Simulation summary

BC8 elemental silicon
functional: DFT (PBE)
bulk modulus: 85 GPa
measured: bulk modulus 117 GPa (Si-III (bc8), pressure derivative fixed at 5, compression)

Pd2Au3Cd2Si3 in P2/m, monoclinic
functional: DFT (PBE)
remark: doubtful: it includes the strain energy of another functional's geometry
formation energy: -0.12 eV per atom

NbGe2Sb in R3m, rhombohedral
functional: DFT (LDA)
density of states within about 0.2 eV of the Fermi level: 0.607 states/eV per atom
mean Fermi velocity: 3.420 10⁵ m/s

ZrTaSi2 in P21/m, monoclinic
functional: PET-MAD-S 1.6 (machine-learned potential)
shear modulus (Hill average): 103.2 GPa
Young's modulus (Hill average): 256.3 GPa